Simulation summary

When the cubic NaBr(100)/hexagonal BaAgSb(0001) interface, fit 2 is calculated with r2SCAN+rVV10 with HSE06 band edges, the valence band offset (NaBr relative to BaAgSb) is -4.89 eV and the conduction band offset (NaBr relative to BaAgSb) is 0.0882 eV. When AlB2-type HfB2 (P6/mmm) is calculated with r2SCAN meta-GGA, the ρ_calc is 11.21 g/cm^3, the energy relative to competing phases is -271 meV per atom, the atomisation energy per atom is 7.32 eV/atom and the DOS at the Fermi level is 0.09 per eV per atom. In experiments on it, the density is 11.21 g/cm³ and the cohesive energy is 494 kcal/mol (derived from formation enthalpy at 298 K). When the cubic Na(110)/cubic GaSb(110) interface is calculated with r2SCAN+rVV10 with HSE06 band edges (remark: this method failed a lab check: a barrier's change between two metals on one substrate), the n-SBH is 0.612 eV and the p-SBH is 0.00192 eV. When Fm-3m KI(100) on Fd-3m ZnAl2S4(100) is calculated with r2SCAN+rVV10, the work of separation per unit area is 0.241 J/m^2, the shortest film–substrate distance is 3.15 Å and the potential step due to the interface dipole is -0.691 eV.